First-principles data

With r2SCAN+rVV10 with HSE06 band edges, we obtain for V_{Ag} in Ag2Al2Te3S (C2) (under the most favorable growth conditions for the defect) an energy of formation for net charge 0 with the electron chemical potential at the VBM of 0.95 eV and an energy of formation for net charge -1 with the electron chemical potential at the VBM of 1.02 eV.
With r2SCAN+rVV10 with HSE06 band edges, we obtain for K_{Ba} in Ba2ZnBi2 (Ibam) (under the most favorable growth conditions for the defect) an energy of formation for net charge 0 with the electron chemical potential at the VBM of 0.29 eV and an energy of formation for net charge -1 with the electron chemical potential at the VBM of 0.30 eV.
With r2SCAN with HSE06 band edges, we obtain for V_{La} in LaTa3O9 (Pnma) (under the most favorable growth conditions for the defect) an energy of formation for net charge +3 with the electron chemical potential at the VBM of 3.33 eV, an energy of formation for net charge +1 with the electron chemical potential at the VBM of 4.07 eV, an energy of formation for net charge 0 with the electron chemical potential at the VBM of 5.52 eV, an energy of formation for net charge -1 with the electron chemical potential at the VBM of 6.24 eV and an energy of formation for net charge -3 with the electron chemical potential at the VBM of 8.43 eV.
Calculations on Tm_{In} in ordered In0.125Ga0.875N (Cm) (chemical potentials set by the host's decomposition products) with r2SCAN with HSE06 band edges yield an energy of formation for net charge 0 with the electron chemical potential at the VBM of 1.08 eV.